Computed values

gaseous ZrCl3I, name: trichloroiodozirconium
functional: binary-encounter-Bethe (BEB) theory on Hartree-Fock orbitals with an ωB97M-V threshold
remark: not checked against measurements; Hartree-Fock's electronic state may differ from DFT's
total electron-impact ionization cross section at 100 eV: 16.5 Å²
total electron-impact ionization cross section at 200 eV: 12.6 Å²
total electron-impact ionization cross section at 500 eV: 7.21 Å²
total electron-impact ionization cross section at 1000 eV: 4.32 Å²